First-principles data

We ran vdW-DF2 on tetragonal zircon BiVO4 (I41/amd) and found that its elastic constant C33 is 231 GPa, its elastic constant C44 is 32.9 GPa and its elastic constant C66 is 9.2 GPa.